First-principles data

* α-Sm2S3 (Pnma): r²SCAN bulk over shear modulus 2.06, longitudinal sound speed 4.88 km/s, transverse sound speed 2.65 km/s, mean sound speed 2.96 km/s, Debye temperature 310 K, minimum lattice thermal conductivity 0.70 W/(m K)
* monoclinic Cu2MnGeTe2S2 (C2): r²SCAN bulk over shear modulus 2.49, longitudinal sound speed 4.31 km/s, transverse sound speed 2.20 km/s, mean sound speed 2.47 km/s, Debye temperature 258 K, minimum lattice thermal conductivity 0.60 W/(m K)
* orthorhombic Ba2ZnBiSb (Cmc21): r2SCAN+rVV10 bulk over shear modulus 1.91, longitudinal sound speed 3.02 km/s, transverse sound speed 1.68 km/s, mean sound speed 1.87 km/s, Debye temperature 167 K, minimum lattice thermal conductivity 0.32 W/(m K)
* orthorhombic Ir2Zn2B (Cmcm): r²SCAN (remark: metallic, and in good metals electrons carry most of the heat) bulk over shear modulus 2.59, longitudinal sound speed 4.88 km/s, transverse sound speed 2.46 km/s, mean sound speed 2.76 km/s, Debye temperature 353 K, minimum lattice thermal conductivity 1.0 W/(m K)
* monoclinic BaBe(PO4)F (Cc): r²SCAN bulk over shear modulus 1.91, longitudinal sound speed 5.57 km/s, transverse sound speed 3.10 km/s, mean sound speed 3.45 km/s, Debye temperature 443 K, minimum lattice thermal conductivity 1.2 W/(m K)
* tetragonal Zr2AgSn (P4/mmm): r²SCAN (remark: metallic, and in good metals electrons carry most of the heat) bulk over shear modulus 3.20, longitudinal sound speed 4.37 km/s, transverse sound speed 2.05 km/s, mean sound speed 2.31 km/s, Debye temperature 249 K, minimum lattice thermal conductivity 0.62 W/(m K)
* monoclinic Nd2HgO4 (C2/m): r²SCAN bulk over shear modulus 2.42, longitudinal sound speed 4.64 km/s, transverse sound speed 2.39 km/s, mean sound speed 2.68 km/s, Debye temperature 312 K, minimum lattice thermal conductivity 0.80 W/(m K)
* tetragonal BaAu5In (I-4m2): r²SCAN (remark: metallic, and in good metals electrons carry most of the heat) bulk over shear modulus 4.96, longitudinal sound speed 2.89 km/s, transverse sound speed 1.15 km/s, mean sound speed 1.30 km/s, Debye temperature 139 K, minimum lattice thermal conductivity 0.37 W/(m K)
* tetragonal Ca2IrN2 (I4/mmm): r²SCAN (remark: metallic, and in good metals electrons carry most of the heat) bulk over shear modulus 1.67, longitudinal sound speed 5.18 km/s, transverse sound speed 2.99 km/s, mean sound speed 3.32 km/s, Debye temperature 391 K, minimum lattice thermal conductivity 0.97 W/(m K)
* Sr3Ga2GeSi (Imm2): r²SCAN (remark: metallic, and in good metals electrons carry most of the heat) bulk over shear modulus 1.31, longitudinal sound speed 4.62 km/s, transverse sound speed 2.84 km/s, mean sound speed 3.13 km/s, Debye temperature 310 K, minimum lattice thermal conductivity 0.63 W/(m K)
* YRhPt4 (Cmmm): r²SCAN (remark: metallic, and in good metals electrons carry most of the heat) bulk over shear modulus 2.41, longitudinal sound speed 4.59 km/s, transverse sound speed 2.37 km/s, mean sound speed 2.66 km/s, Debye temperature 303 K, minimum lattice thermal conductivity 0.76 W/(m K)
* cubic Y4Co7Si6 (Im-3m): r²SCAN (remark: metallic, and in good metals electrons carry most of the heat) bulk over shear modulus 1.39, longitudinal sound speed 6.27 km/s, transverse sound speed 3.80 km/s, mean sound speed 4.20 km/s, Debye temperature 506 K, minimum lattice thermal conductivity 1.3 W/(m K)
* orthorhombic PdPtCu2 (Cmmm): r²SCAN (remark: metallic, and in good metals electrons carry most of the heat) bulk over shear modulus 3.48, longitudinal sound speed 4.50 km/s, transverse sound speed 2.05 km/s, mean sound speed 2.31 km/s, Debye temperature 290 K, minimum lattice thermal conductivity 0.85 W/(m K)
* orthorhombic SrPb (Cmcm): r²SCAN (remark: metallic, and in good metals electrons carry most of the heat) bulk over shear modulus 1.64, longitudinal sound speed 2.92 km/s, transverse sound speed 1.69 km/s, mean sound speed 1.88 km/s, Debye temperature 169 K, minimum lattice thermal conductivity 0.32 W/(m K)
* Rh2SnBi (Pmc21): r²SCAN (remark: metallic, and in good metals electrons carry most of the heat) bulk over shear modulus 2.38, longitudinal sound speed 4.20 km/s, transverse sound speed 2.18 km/s, mean sound speed 2.44 km/s, Debye temperature 270 K, minimum lattice thermal conductivity 0.66 W/(m K)
* monoclinic ordered Ba1.5Sr0.5Pt (C2/m): r2SCAN+rVV10 (remark: metallic, and in good metals electrons carry most of the heat) bulk over shear modulus 2.35, longitudinal sound speed 2.13 km/s, transverse sound speed 1.11 km/s, mean sound speed 1.24 km/s, Debye temperature 106 K, minimum lattice thermal conductivity 0.20 W/(m K)